Formula	Case	Method	Remark	Result
atomic H adsorbed on Ru(0001), with a quarter layer of O in hcp hollows (2×2)	coverage 0.99 per nm²	vdW-DF2	-	shortest bond from adsorbate H to surface Ru 1.88 Å
gas-phase dissociative ionization e⁻ + BCl2(OSiMe3) → BCl(OSiMe3) + Cl⁺ + 2 e⁻	-	r2SCAN-D4//ωB97X-D3(BJ)	not checked against measurements	thermodynamic threshold energy at 0 K 18.05 eV
substitutional Cl at the Co site 2.1 Å below the Al/Co-terminated CoAl(110) surface	chlorine relaxes away from the ideal site	rev-vdW-DF2	this method missed its lab check on pure metals	substitution energy with Cl referenced to HCl(g) − ½ H2(g) and Co to ferromagnetic bulk Co 3.42 eV; energy of segregation from the corresponding site 4.1 Å deep to this site (negative if favorable) -1.36 eV
InGaZnO4 in a low-density amorphous state at 4.75 g/cm³	O atom (neighbours Zn at 1.90 Å (which has 3 O), Zn at 1.96 Å (4 O), In at 2.06 Å (3 O); 4.19 Å from the defect) at an O vacancy holding one H (charge 0; as H on metal; the missing O was bonded to 2 In and 1 Zn; nearest metals Zn at 1.7 Å, In at 2.3 Å, In at 2.4 Å, Ga at 3.2 Å and Ga at 3.7 Å)	r2SCAN	not checked against measurements; a learned potential made the glass; this form is never the stable one in HSE06	¹⁷O isotropic hyperfine coupling constant -80.0 MHz; ¹⁷O hyperfine principal value (smallest in magnitude) -62.0 MHz; ¹⁷O hyperfine principal value (intermediate in magnitude) -63.0 MHz; ¹⁷O hyperfine principal value (largest in magnitude) -115 MHz